When SrMgAu2Ga2 [P-3m1] is calculated with HSE06 (remark: without LO-TO splitting), the ω_max(Γ) is 226 cm-1.
We ran PBEsol on CsKRbIrH6 [F-43m] (remark: without LO-TO splitting) and found that its ω_max(Γ) is 2070 cm-1.
We ran PBEsol on Ba4SiGeTe4Se4 [Pm] (remark: without LO-TO splitting) and found that its ω_max(Γ) is 408 cm-1.
When B2 NiMn (uniaxial strain ε = +1.5% along [111]) is calculated with MACE-MPA-0 (machine-learned potential) (remark: without LO-TO splitting), the ω_max(Γ) is 225 cm-1.
When Cs2Ga2As2O [C2/m] (sheared by +4.5% between the [100] and [010] axes) is calculated with SevenNet-l3i5 (machine-learned potential) (remark: without LO-TO splitting), the ω_max(Γ) is 441 cm-1.
We ran PBEsol on Mg2EuAs2 [P-3m1] (remark: without LO-TO splitting) and found that its ω_max(Γ) is 272 cm-1.
We ran PET-OMat-S (machine-learned potential) on TaV2N3 [R32] (remark: without LO-TO splitting) and found that its ω_max(Γ) is 659 cm-1.
We ran rVV10 on CdSbP [P3m1] (remark: without LO-TO splitting) and found that its ω_max(Γ) is 218 cm-1.